DFT results

| compound | system | functional | remark | result |
|---|---|---|---|---|
| SiO2 (amorphous, surface OH: 4.1 nm⁻²) | band of the Si-O stretch of OH bonded to Si (the lower in wavenumber of 2 such; 2 modes per cell) at the reacting site after the step O-H* + SiMe3(OEt) → O-SiMe2(OEt)* + CH4, 1.5 nm² surface cell | r²SCAN+rVV10 | one small patch, and a learned potential made the glass; the product may have lower forms | ⟨d⟩ of the stretching bonds 1.621 Å; longitudinal Cartesian force constant between the bonded atoms 26.7 eV/Å² |
| (0001)-oriented β-Si3N4 with 6.0 NH2 and 6.0 NH surface species per nm² | band of the symmetric Si-N stretch of N bonded to Hf and two Si (mixed with the Si-N stretch of NH bonded to Hf and Si; one mode per cell) at the reacting site after the step N-H* + N-Hf(NH2)3* → (N)2Hf(NH2)2* + NH3 (earlier: HfCl4 binds at N-H and loses Cl as HCl, then NH3 replaces the grafted group's Cl with NH2, releasing HCl (three times)), 1.5 nm² surface cell | r²SCAN+rVV10 | the product may have lower forms | ⟨d⟩ of the stretching bonds 1.674 Å; longitudinal Cartesian force constant between the bonded atoms 23.4 eV/Å²; portion of the band attributable to the stated motion 33 % |